{"formula": "hexagonal Ti12BCSi4", "sg": "#189", "xc": "DFT (PBE)", "crystal density [g cm⁻³]": 4.526, "average nearest-neighbor distance ⟨d_NN⟩ [Å]": 2.480, "cell parameter a [Å]": 6.760, "c lattice constant [Å]": 6.578, "avg. distance from B to its 6 NNs [Å]": 2.322, "avg. distance from C to its 6 NNs [Å]": 2.273}
{"formula": "NaBiF4", "sg": "R-3m", "case": "(11-20) surface, 8.0 Å film", "xc": "HSE06@PBE", "CBM depth below vacuum [eV]": 1.75}
{"formula": "orthorhombic Ga2Al2P3As", "sg": "#38", "case": "neutral P on the As site (PAs), 32-atom cell, from the pure elements", "xc": "DFT (LDA)", "remark": "doubtful: it includes the strain energy of another functional's geometry", "formation energy E_f [eV]": -0.24}
{"formula": "(100) orthorhombic PdNiGe2 surface", "sg": "#31", "case": "5.3 Å film", "xc": "PET-OMat-S (machine-learned potential)", "γ_surf [J/m2]": 1.04}
{"formula": "monoclinic In2Ga3Al3N8", "sg": "#6", "case": "Ge-on-Al substitution (GeAl) (site 2 of 3), 1 in 6", "xc": "DFT (PBEsol)", "theoretical largest energy gap near the Fermi level [eV]": 1.119, "theoretical highest occupied to lowest unoccupied eigenvalue gap [eV]": 0.000}
{"formula": "orthorhombic In2Al2As2PSb", "sg": "#38", "xc": "PET-OMAD-S (machine-learned potential)", "bulk modulus B_0 [GPa]": 58}
{"formula": "(0001) alpha-Sc surface", "case": "7.6 Å film", "xc": "DFT (PBE)", "average DOS within approximately ±0.2 eV of the Fermi level [states/eV per atom]": 2.583}
{"formula": "hexagonal LiS", "sg": "#189", "xc": "hybrid DFT (HSE06)", "theoretical E_gap [eV]": 0.99}
{"formula": "pyrochlore In2Ge2O7", "case": "neutral In monovacancy (VIn), 44-atom cell", "xc": "r²SCAN+rVV10", "remark": "doubtful", "net magnetic moment of the simulation cell (spin only) [μB]": 3.002, "maximum spin magnetic moment on a single atom [μB]": 0.285}
{"formula": "(010) monoclinic Ga3AlN3P surface", "sg": "#8", "case": "8.3 Å film", "xc": "DFT (LDA)", "theoretical E_gap [eV]": 1.19}
{"formula": "monoclinic Ga2BP3", "sg": "#9", "case": "neutral native B interstitial (B_{i}), 36-atom cell", "xc": "DFT (LDA)", "largest displacement of a host atom [Å]": 0.837}
{"formula": "Cs4F2ICl", "sg": "P4/m", "xc": "mBJ", "CBM effective mass [m₀]": 0.57}
{"formula": "(100) tetragonal HfTiO4 surface", "sg": "#113", "case": "9.4 Å film", "xc": "DFT (PBEsol)", "CBM depth below vacuum [eV]": 4.63}
{"formula": "In2TeS", "case": "nanosheet", "xc": "DFT (PBE)", "remark": "doubtful", "CBM depth below vacuum [eV]": 4.16}
{"formula": "monoclinic AlCl3", "sg": "#12", "case": "Zn-on-Al substitution (ZnAl), under -1.5% of biaxial strain in the (001) plane, 25% Zn", "xc": "PBE+D3(BJ)", "net magnetic moment of the simulation cell (spin only) [μB]": 0.999, "maximum spin magnetic moment on a single atom [μB]": 0.069}
{"formula": "AlInO3", "sg": "R3c", "xc": "DFT (LDA)", "formation energy from the elements [eV per atom]": -2.63}
{"formula": "(11-20) rhombohedral BiSb surface", "sg": "#160", "case": "6.7 Å film", "xc": "DFT (PBE)", "IP [eV]": 4.57}
{"formula": "(110) tetragonal Ti4AgCu surface", "sg": "#123", "case": "6.2 Å film", "xc": "DFT (PBEsol)", "average nearest-neighbor distance ⟨d_NN⟩ [Å]": 2.663, "distance between the top and bottom atomic planes of the slab [Å]": 4.012, "minimum interatomic distance [Å]": 2.550}
{"formula": "trigonal Ga2NAs", "sg": "#156", "case": "neutral N monovacancy (VN) (site 2 of 2), 32-atom cell", "xc": "DFT (PBE)", "mean outward displacement of first-shell atoms from the defect site [Å]": -0.036, "largest displacement of a host atom [Å]": 0.445}
{"formula": "monoclinic Al2In2GaP3As2", "sg": "#6", "xc": "DFT (PBE)", "CBM effective mass [m₀]": 0.12}
{"formula": "orthorhombic ZrTiSi2", "sg": "#31", "xc": "PET-OMat-S (machine-learned potential)", "formation energy from the elements [eV per atom]": -0.84}
{"formula": "InP", "case": "slab cut parallel to the (110) plane, about 8 Å thick", "xc": "DFT (PBE)", "cell parameter a [Å]": 4.213, "b [Å]": 5.959, "average nearest-neighbor distance ⟨d_NN⟩ [Å]": 2.557, "thickness t measured between outermost atomic centres [Å]": 6.822}
{"formula": "monoclinic Ga4Al2P5N", "sg": "#5", "case": "Ge-on-Ga substitution (GeGa) (next to 1 N and 3 P), 12.5% Ge", "xc": "DFT (r2SCAN)", "remark": "doubtful: the cell may not be fully relaxed", "cell parameter a [Å]": 5.333, "b [Å]": 15.68, "c lattice constant [Å]": 5.317, "average of the 4 shortest interatomic distances from the doping site [Å]": 2.303, "change in cell volume per atom [%]": 0.646}
{"formula": "In3GaPSb3", "sg": "Amm2", "xc": "DFT (PBEsol)", "formation energy from the elements [eV per atom]": -0.04}
{"formula": "tetragonal Cd4ZnSe5", "sg": "#119", "case": "P-on-Se substitution (PSe) (site 1 of 3), 10% P", "xc": "r²SCAN+rVV10", "theoretical largest energy gap near the Fermi level [eV]": 0.946, "theoretical highest occupied to lowest unoccupied eigenvalue gap [eV]": 0.000}
{"formula": "trigonal TiSn2Se6", "sg": "#164", "case": "neutral Li interstitial (Li_{i}), 36-atom cell", "xc": "PBE+D3(BJ)", "largest displacement of a host atom [Å]": 0.168}
{"formula": "monoclinic Si2GeN4", "sg": "#11", "case": "C-on-N substitution (CN) (site 2 of 4), 1 in 16", "xc": "RPBE", "remark": "doubtful: it includes the strain energy of another functional's geometry", "substitutional energy [eV]": 2.81}
{"formula": "(100) tetragonal InGaTe5 surface", "sg": "#82", "case": "11.9 Å film", "xc": "HSE06@PBE", "IP [eV]": 5.78}
{"formula": "(001) monoclinic RuNiSi2 surface", "sg": "#4", "case": "4.6 Å film", "xc": "DFT (PBEsol)", "γ_surf [J/m2]": 2.09}
{"formula": "monoclinic Ge2Sb2Se2S3", "sg": "#8", "xc": "r²SCAN+rVV10", "remark": "doubtful: it includes the strain energy of another functional's geometry", "formation energy from the elements [eV per atom]": -0.22}
{"formula": "trigonal SiGe", "sg": "#156", "case": "neutral Ge monovacancy (VGe) (site 1 of 3), under +1.5% of biaxial strain in the (0001) plane ({111} on the underlying cubic axes), 24-atom cell", "xc": "hybrid DFT (HSE06)", "remark": "doubtful: the step to a band edge, which was taken from another method's bands, may not hold here", "theoretical highest occupied to lowest unoccupied eigenvalue gap [eV]": 0.000}
{"formula": "tetragonal Ba2CuO2Se", "sg": "#123", "case": "neutral Ba monovacancy (VBa), 24-atom cell", "xc": "DFT (PBE)", "mean outward displacement of first-shell atoms from the defect site [Å]": 0.145, "largest displacement of a host atom [Å]": 0.238}